Simulation summary

- orthorhombic BaCu2HfS4 in No. 23: r2SCAN ΔE_f -1.34 eV/atom
- cubic Pt2Ga in No. 225: r2SCAN ΔE_f -0.56 eV/atom
- SnGeSe2 in P21/m: r2SCAN+rVV10 ΔE_f -0.33 eV/atom
- Li4NiPdO6 in C2: r2SCAN+U ΔE_f -1.56 eV/atom
- triclinic CaPd7Au4 in No. 2: r2SCAN ΔE_f -0.26 eV/atom
- tetragonal YV2Ru2 in No. 139: r2SCAN ΔE_f -0.28 eV/atom
- tetragonal CoNi15Zn4 in No. 123: r2SCAN ΔE_f -0.09 eV/atom
- orthorhombic CoNi5 in No. 38: r2SCAN ΔE_f 0.03 eV/atom